DFT results

## a 3-atom Rh cluster on TiN(111), with a full layer of O in the places of the next N, unreacted with the surface
GGA-PBEsol results
remark: the same calculation in r2SCAN+rVV10 missed its lab check; rests on an intact structure that is metastable against reacting with the surface; an idealized termination
energy of the heaped or upright form less the flat-lying form: 0.92 eV

## MoS2 monolayer with an O adatom density of 0.7 nm⁻², reaction O(g) → O(surface), cell area 1.40 nm²
HSE06//r²SCAN+rVV10 results
remark: not checked against measurements
mean reaction energy (from zero up to this coverage): -3.05 eV

## antimony-doped SiGe (F-43m) with a dopant concentration of 3.7×10²⁰ atoms/cm³ (1.56% of the silicon replaced), ordered alloy, periodically repeated neutral dopants, lattice constants fixed at the undoped r2SCAN values, no SOC
TASK on r²SCAN geometries results
remark: not checked against measurements
Fermi level above the conduction band edge (undoped host with as many electrons in rigid bands): 0.148 eV
density of states at the Fermi level (undoped host with as many electrons in rigid bands): 3.6e+21 per eV per cm³

## rearranged form of amorphous Al2O3 with OH, after adsorbing 5.4 HF per nm², removal of one surface atom as H2O(g), 1.11 nm² cell
HSE06//r²SCAN+rVV10 results
remark: not checked against measurements; a rebuilt layer, which a real surface needn't reach; an upper bound; one patch of a glass that a learned potential made
removal energy (at the easiest site found, with any ligands taken from the surface): 0.79 eV